{"compound": "clean (0001) surface of ruthenium", "system": "reaction [C4H9S]* + CoCp(CO)2 → [C4H9S]Co(C5H5)(CO)* + CO (CoCp(CO)2 = dicarbonyl(cyclopentadienyl)cobalt) at a full inhibitor layer of butanethiol (bound by BuSH → C4H9S* + ½ H2; 5.7 per nm²), less one molecule per cell,, simulation cell cross-section 1.57 nm²", "method": "rev-vdW-DF2//r²SCAN+rVV10", "remark": "not checked against measurements; from a constrained structure, not a true saddle; the top may be a constrained point on the way into the layer", "transition-state energy (relative to the separated reactants) [eV]": 0.81}
{"compound": "hydrogenated amorphous silicon carbide (SiC:H) with 42% H (modelled as Si40C44H60)", "system": "reaction Si-Si + H2 → Si-H + H-Si of one molecule with one Si-Si bond, at one 2.28 Å bond picked as typical, with the attacked Si bonded to 2 C and 2 Si, and the leaving Si to 3 C and 1 Si at angles of 103°, 112° and 117° to the bond", "method": "r²SCAN on r²SCAN+rVV10 geometries", "remark": "barely checked against measurements; the glass is a bond-switching model; other bonds change too; probably about 0.2 eV too low, to judge by coupled cluster on molecules; leaves out any barrier to the bond's final parting", "transition-state energy (relative to the free gas and the empty glass) [eV]": 2.68, "activation barrier (from the molecule's lowest state beside the bond) [eV]": 2.47}
{"compound": "amorphous SiO2 with 4.1 OH per nm²", "system": "reaction O-H* + SiH(NMe2)3 → O-SiH(NMe2)2* + HNMe2 (SiH(NMe2)3 = tris(dimethylamino)silane) at a full inhibitor layer of (dimethylamino)trimethylsilane (bound by SiMe3(NMe2) + H* → SiC3H9* + C2H7N; 2.8 per nm²), 1.45 nm² cell", "method": "optB88-vdW//r²SCAN+rVV10", "remark": "not checked against measurements; a higher saddle may lie on the way; an unconfirmed saddle; one patch of a glass that a learned potential made; the slab has a lower form", "transition-state energy (relative to the separated reactants) [eV]": 1.29, "activation barrier (from the adsorbed state) [eV]": 2.15, "shift of the transition-state energy by the inhibitor (inhibited less uninhibited surface, each at its best site) [eV]": 2.12}
{"compound": "clean (111) surface of copper", "system": "reaction [C2H4S]H* + RuO4 → [C2H4S]ORuO2(OH)* at a full inhibitor layer of ethanethiol (bound by EtSH → C2H5S* + ½ H2; 6.1 per nm²), simulation cell cross-section 1.48 nm²", "method": "optB88-vdW//r²SCAN+rVV10", "remark": "not checked against measurements", "transition-state energy (relative to the separated reactants) [eV]": 0.16}
{"compound": "clean (110) surface of tungsten", "system": "reaction Hf(NEtMe)4 → Hf(NEtMe)3* + NEtMe* (Hf(NEtMe)4 = tetrakis(ethylmethylamido)hafnium) at a full inhibitor layer of pyridine (bound by pyridine → C5H4N* + ½ H2; 4.7 per nm²), simulation cell cross-section 1.48 nm²", "method": "rev-vdW-DF2//r²SCAN+rVV10", "remark": "not checked against measurements; from a constrained structure, not a true saddle; the inhibitors move aside, over an unknown barrier", "transition-state energy (relative to the separated reactants) [eV]": 4.92, "activation barrier (from the adsorbed state) [eV]": 5.54, "shift of the transition-state energy by the inhibitor (inhibited less uninhibited surface, each at its best site) [eV]": 7.62}
{"compound": "amorphous Si3N4 with 4.3 NH2 and 4.3 NH per 100 Å² of surface", "system": "reaction N-H* + Ru(EtCp)2 → N-Ru(EtCp)* + EtCpH (Ru(EtCp)2 = bis(ethylcyclopentadienyl)ruthenium) at a full inhibitor layer of HCOOH (bound by HCOOH + NH2* → CHO2* + NH3; 4.3 per nm²), less one molecule per cell,, simulation cell cross-section 1.16 nm²", "method": "ωB97M-V//r²SCAN+rVV10", "remark": "not checked against measurements; an unconfirmed saddle; its edge-sharing tetrahedra may be unusually reactive; one patch of a glass that a learned potential made; the slab has a lower form", "transition-state energy (relative to the separated reactants) [eV]": 2.18, "shift of the transition-state energy by the inhibitor (inhibited less uninhibited surface, each at its best site) [eV]": 0.19}
{"compound": "TiN (100), bare", "system": "reaction MoO2Cl2 → MoO2Cl* + Cl* at a full inhibitor layer of pyridine (bound by pyridine → C5H4N* + ½ H2; 4.5 per nm²), simulation cell cross-section 1.78 nm²", "method": "r²SCAN+rVV10", "remark": "not checked against measurements; from a constrained structure, not a true saddle; the top may be a constrained point on the way into the layer", "transition-state energy (relative to the separated reactants) [eV]": -0.69, "shift of the transition-state energy by the inhibitor (inhibited less uninhibited surface, each at its best site) [eV]": 3.26}
{"compound": "amorphous Al2O3 surface with an OH density of 7.2 nm⁻²", "system": "reaction Mo(CO)6 → Mo(CO)5* + CO at a full inhibitor layer of hexanethiol (bound by HexSH + OH* → C6H13S* + H2O; 4.5 per nm²), simulation cell cross-section 1.11 nm²", "method": "HSE06-D3(BJ)//r²SCAN+rVV10", "remark": "not checked against measurements; from a constrained structure, not a true saddle; one patch of a glass that a learned potential made; the slab has a lower form", "transition-state energy (relative to the separated reactants) [eV]": 4.80, "activation barrier (from the adsorbed state) [eV]": 5.29}
{"compound": "amorphous HfO2 surface with an OH density of 6.7 nm⁻²", "system": "reaction O-H* + HfCp2Cl2 → O-Hf(C5H5)2Cl* + HCl (HfCp2Cl2 = dichlorobis(cyclopentadienyl)hafnium) at a full inhibitor layer of aniline (bound by aniline + OH* → C6H6N* + H2O; 4.2 per nm²), less one molecule per cell,, simulation cell cross-section 1.19 nm²", "method": "HSE06-D3(BJ)//r²SCAN+rVV10", "remark": "not checked against measurements; from a constrained structure, not a true saddle; one patch of a glass that a learned potential made", "transition-state energy (relative to the separated reactants) [eV]": 0.79, "activation barrier (from the adsorbed state) [eV]": 1.82, "shift of the transition-state energy by the inhibitor (inhibited less uninhibited surface, each at its best site) [eV]": 1.59}
{"compound": "clean (110) surface of molybdenum", "system": "reaction [C6H5N]H* + MoO2Cl2 → [C6H5N]MoO2Cl* + HCl at a full inhibitor layer of aniline (bound by aniline → C6H6N* + ½ H2; 2.6 per nm²), simulation cell cross-section 1.54 nm²", "method": "rev-vdW-DF2//r²SCAN+rVV10", "remark": "not checked against measurements", "transition-state energy (relative to the separated reactants) [eV]": 0.62, "reaction energy (from the separated reactants to the adsorbed products) [eV]": -0.33, "reaction energy (from the separated reactants to the separated products) [eV]": 0.19}
{"compound": "hydrogenated amorphous silicon carbon nitride (SiCN:H) with 39 at.% H (model composition Si36N22C28H54)", "system": "reaction Si-C + NH3 → Si-NH2 + H-C of one molecule with one Si-C bond, one representative bond, r = 1.85 Å, attacked atom Si (neighbors H ×1, N ×1, C ×2), leaving atom C (neighbors H ×1, Si ×3, angles to the bond 106°/110°/116°)", "method": "r²SCAN+rVV10", "remark": "barely checked against measurements; the glass is a bond-switching model; other bonds change too; probably about 0.2 eV too low, to judge by coupled cluster on molecules", "transition-state energy (relative to the free gas and the empty glass) [eV]": 2.86, "activation barrier (from the molecule's lowest state beside the bond) [eV]": 3.24}
{"compound": "amorphous Si52N56H16 (a model of Si-rich SiN:H at 13 at.% H concentration)", "system": "reaction Si-N + H2O → Si-OH + H-N of one molecule with one Si-N bond, attack on Si with 3 N and 1 Si neighbours at one 1.78 Å bond chosen for a low-lying transition state, the departing N joined to 3 Si at 103° and 113° to the bond", "method": "r²SCAN+rVV10", "remark": "barely checked against measurements; the glass is a bond-switching model; probably about 0.2 eV too low, to judge by coupled cluster on molecules", "transition-state energy (relative to the free gas and the empty glass) [eV]": -0.21, "activation barrier (from the molecule's lowest state beside the bond) [eV]": 0.43}
{"compound": "porous organosilicate glass (SiCOH) with two methyl groups to three Si (modelled as Si27C18O45H54)", "system": "reaction Si-CH3 + HCl → Si-Cl + CH4 of one molecule with one Si-CH3 bond, mean over 3 typical bonds", "method": "rev-vdW-DF2 on r²SCAN+rVV10 geometries", "remark": "barely checked against measurements; the glass is a bond-switching model; probably about 0.2 eV too low, to judge by coupled cluster on molecules", "transition-state energy (relative to the free gas and the empty glass) [eV]": 1.65, "activation barrier (from the molecule's lowest state beside the bond) [eV]": 2.00}
{"compound": "amorphous sp²-bonded BN", "system": "reaction B-N + H2 → B-H + H-N of one molecule with one B-N bond, at one 1.46 Å bond picked as typical, with the attacked B bonded to 3 N, and the leaving N to 3 B at angles of 119° and 129° to the bond", "method": "PBE0-D3(BJ) on r²SCAN+rVV10 geometries", "remark": "barely checked against measurements; the glass is a bond-switching model; probably about 0.2 eV too low, to judge by coupled cluster on molecules; the attacked bond doesn't fully break", "transition-state energy (relative to the free gas and the empty glass) [eV]": 1.86, "activation barrier (from the molecule's lowest state beside the bond) [eV]": 2.03}
{"compound": "amorphous Ta2O5 surface with an OH density of 4.7 nm⁻²", "system": "reaction MoCl5 → MoCl4* + Cl* at a full inhibitor layer of acetic acid (bound by AcOH + OH* → C2H3O2* + H2O; 3.9 per nm²), less one molecule per cell,, simulation cell cross-section 1.27 nm²", "method": "optB88-vdW//r²SCAN+rVV10", "remark": "not checked against measurements; one patch of a glass that a learned potential made; the slab has a lower form", "transition-state energy (relative to the separated reactants) [eV]": -0.87, "activation barrier (from the adsorbed state) [eV]": 0.85}
{"compound": "native oxide of tungsten, modeled as amorphous WO3 with 4.1 OH per nm²", "system": "reaction [C2H3O2]* + HfCl4 → Cl* + [C2H3O2]HfCl3 at a full inhibitor layer of acetic acid (bound by AcOH + OH* → C2H3O2* + H2O; 3.4 per nm²), simulation cell cross-section 1.46 nm²", "method": "ωB97M-V//r²SCAN+rVV10", "remark": "not checked against measurements; an unconfirmed saddle; one patch of a glass that a learned potential made", "transition-state energy (relative to the separated reactants) [eV]": 0.34, "activation barrier (from the adsorbed state) [eV]": 1.90}